amorphous SrTiO3, W on Ti's site, mean over sites
functional: DFT-HSE06
remark: this method missed its lab check; a learned potential made the glass
-1 → 0 charge transition level above the valence band top, atoms fixed in the relaxed structure of charge state -1: 3.16 eV
E_CBM − ε_vert(-1→0): 1.69 eV

amorphous Si59C41 at 2.500 g/cm³
functional: r2SCAN+rVV10
remark: a learned potential made the glass; this method failed its lab check; its conductivities tend to be low
thermal conductivity (Allen-Feldman, 600 K): 1.15 W/m-K

glassy 27.4In₂O₃·28GeO₂·24.2SnO₂·20.4SiO₂
functional: r2SCAN+rVV10
remark: a learned potential made the glass
harmonic phonon specific heat at 500 K: 0.501 J g⁻¹ K⁻¹
harmonic phonon specific heat at 600 K: 0.520 J g⁻¹ K⁻¹

glassy 34.2La₂O₃·55SiO₂·10.7MgO
functional: DFT-HSE06
remark: a learned potential made the glass
calculated bandgap with tail states: 5.648 eV